First-principles data

[DFT (PBEsol)] La2Ni2Ga (space group Immm), lattice fixed to that of Y2Ni2Ga: DOS within ~0.2 eV of E_F = 0.714 states/eV per atom
[HISS] Cu5Si (pentacopper silicide) (space group P-62m): DOS within ~0.2 eV of E_F = 0.238 states/eV per atom
[DFT (PBEsol)] GaPd2Cu (space group Fm-3m): DOS within ~0.2 eV of E_F = 0.433 states/eV per atom, mean carrier speed at the Fermi energy = 7.000 10⁵ m/s
[DFT (PBEsol)] cubic Laves phase ZrCo2, -1.6% uniaxial strain parallel to [001]: DOS within ~0.2 eV of E_F = 1.226 states/eV per atom, isotropically averaged Drude plasma energy = 3.877 eV, Drude plasma frequency for light polarized in the basal plane = 3.884 eV, c-axis Drude plasma frequency = 3.865 eV, ρ_0λ averaged over transport directions = 8.277 10⁻¹⁶ Ω m², ρλ figure of merit for basal-plane transport = 8.246 10⁻¹⁶ Ω m²
[optB88-vdW] Ge2Si2C (space group R3m), +1.2% biaxial strain in the (0001) plane: DOS within ~0.2 eV of E_F = 0.114 states/eV per atom
[r2SCAN meta-GGA] TiMo2Si2C5 (space group R3m): DOS within ~0.2 eV of E_F = 0.405 states/eV per atom
[DFT (PBEsol)] ScCu2Zn (space group Fm-3m): DOS within ~0.2 eV of E_F = 0.599 states/eV per atom, mean carrier speed at the Fermi energy = 4.972 10⁵ m/s, isotropically averaged Drude plasma energy = 5.553 eV, ρ_0λ averaged over transport directions = 8.885 10⁻¹⁶ Ω m²
[r2SCAN+rVV10] VHf2S2Se4 (space group C2): DOS within ~0.2 eV of E_F = 0.319 states/eV per atom, spin polarisation of the electronic states near the Fermi level = 74.31 %, maximum local spin moment = 1.404 μB